First-principles data

scission of surface-bound Mo(CH₂CHCH₂)₄ into surface-bound Mo(CH₂CHCH₂)₃ and CH₂CHCH₂ on Mo(110) predosed with H to 11.4 atoms/nm² (surface cell area 1.75 nm²) was studied in harmonic transition-state theory on r2SCAN+rVV10//rev-vdW-DF2 (remark: the same calculation in rev-vdW-DF2 missed its lab check on clean surfaces' barriers; any barrier to entering the layer is left out; may be too fast, as any rise to the separated fragments isn't counted), where its log₁₀ of the reaction probability per gas-surface collision at 300 °C, without blocking by the layer equals 0.0.